non-crystalline SiO2 with 4.1 surface OH groups per square nanometer, reaction O-H* + MoF6 → O-MoF5* + HF at a full inhibitor layer of bis(dimethylamino)dimethylsilane (bound by SiMe2(NMe2)2 + H* → SiC4H12N* + C2H7N; 2.1 per nm²), less one molecule per cell,, 1.45 nm² periodic slab model
functional: r²SCAN+rVV10
remark: not checked against measurements; one patch of a glass that a learned potential made; the reference layer relaxed to a lower form; the slab has a lower form
transition-state energy relative to the separated reactants: 0.44 eV
energy of the adsorbed products relative to the separated reactants: -0.29 eV
reaction energy from the separated reactants to the separated products: 0.07 eV

Si3N4 glass, reaction Si-N + H2 → Si-H + H-N of one molecule with one Si-N bond, one typical bond, r = 1.74 Å, θ(Si–N–Si) = 109°/130° to it, nearest neighbors of attacked Si: 4 N, of leaving N: 3 Si
functional: r²SCAN+rVV10
remark: barely checked against measurements; a learned potential made the glass; probably about 0.2 eV too low, to judge by coupled cluster on molecules; the attacked bond doesn't fully break
transition-state energy relative to the gas-phase molecule and pristine glass: 2.18 eV
barrier to reaction from the molecule's energetically most favourable state beside the bond: 1.50 eV